AlIr3Y3 (space group Cmcm) by r²SCAN, with independent particles → film's extinction coefficient k at 365 nm 2.49, film's refractive index n at 365 nm 2.57
tetragonal HfSrO3 by G0W0 from r²SCAN, with spin-orbit coupling where it matters, at 300 K → density-of-states mass of the holes by G0W0 6.00 mₑ
Al4Y2Sr6O15 (space group C2) by HSE06 → calculated least direct gap 5.87 eV
chalcopyrite CdSiAs2 (space group I-42d) by r²SCAN+rVV10 → volume 23.7 Å³ per atom